Within PBEsol, Hf2Nb2WC5 (space group R3m) is found to have a DOS within ~0.2 eV of E$_F$ of 0.266 states/eV per atom.

Within r2SCAN, Mo6SnPb (space group Pm-3) (+1.5% biaxial strain in the (001) plane) is found to have a mean atomic volume of 17.2 Å^3/atom.